First-principles data

RhRu2Al3 (P-3m1) was studied in RPBE, where its formation energy per atom equals -0.8 eV per atom.